Q: What does DFT (r2SCAN) give for Y3RhNi [P21/m]?
A: The enthalpy of formation is -0.54 eV/atom.

Task: estimate the DFT (r2SCAN) result for BaSrNi2O6 [P-6m2].
Answer: enthalpy of formation -1.94 eV/atom